Al6S7 [P21/m] / PBE (remark: doubtful: the gap is so narrow that the bands may be crossed or inverted) / calculated minimum direct band gap: 0.215 eV
C1 K6 Se1 [P-6m2] / PBE (remark: doubtful) / density of states N(E) averaged over approximately EF ± 0.2 eV: 0.449 states/eV per atom